{"compound": "AlCr2Se4", "space_group": "Fd-3m, #227", "method": "r2SCAN", "Se quadrupolar asymmetry parameter ηQ": 0.00}
{"compound": "Rb2Se3Tl2", "space_group": "C2/m, #12", "method": "HSE06", "calculated VBM–CBM gap [eV]": 0.68}
{"compound": "Y2CuSi2", "space_group": "C2/m", "method": "r2SCAN", "volume magnetization μ0M [T]": 0.091, "spin polarisation P(EF) [%]": -40}
{"compound": "B2GeRu5Y2", "space_group": "P4/mbm, #127", "method": "r2SCAN", "per-atom electron population of the occupied Y(4d) states": 2.1, "EF-referenced center of mass of the occupied Y 4d partial DOS [eV]": -2.57, "per-atom electron population of the occupied Ru(4d) states": 7.3, "EF-referenced center of mass of the occupied Ru 4d partial DOS [eV]": -2.19, "per-atom electron population of the occupied Ge(4s) states": 1.3, "EF-referenced center of mass of the occupied Ge 4s partial DOS [eV]": -9.31}